First-principles data

Q: What does r2SCAN with spin–orbit coupling give for C18H28F6O6Zn in P-1?
A: The valence spin splitting is 0.00 meV, the valence spin splitting coefficient α is 0.00 eV Å, the conduction spin splitting is 0.00 meV and the conduction spin splitting coefficient α is 0.00 eV Å.

Q: What does r2SCAN give for CaPtGeSi in Cmcm?
A: The permittivity at 633 nm (ε1) is -1.1 and the permittivity at 633 nm (ε2) is 8.9.

Q: What does r2SCAN+rVV10 give for C16H20Br4CdN6O8 in #2?
A: The formation energy is -0.38 eV/atom.

Task: estimate the r2SCAN result for Mg2ScUN4 in P2/m.
Answer: hole mass (along b) 12 m_e and hole mass (at 3° from a) 14 m_e

Task: estimate the r2SCAN+rVV10 result for C17H17NO5 in #2.
Answer: hole mass (at 8° from [1−10]) 43 m_e

Task: estimate the r2SCAN result for Na3 Pu1 S6 Ti2 in #12.
Answer: formation energy -1.68 eV/atom

Q: What does r2SCAN+rVV10 give for Al1 C1 Y1 in #63?
A: The bulk modulus is 109 GPa.

Q: What does r2SCAN give for Co6 Hf5 Sc1 in #71?
A: The states at Fermi level with spin-orbit coupling is 0.37 per eV per atom and the cohesive energy with spin-orbit coupling is 5.58 eV/atom.